| Formula | Symmetry | Theory | Mean Cs Bader volume [Å3] | Mean Hg Bader volume [Å3] | Mean Pu Bader volume [Å3] | Mean Br Bader volume [Å3] |
|---|---|---|---|---|---|---|
| Br6Cs2HgPu | Pmmn | r2SCAN+U | 40.8 | 43.7 | 19.2 | 41.3 |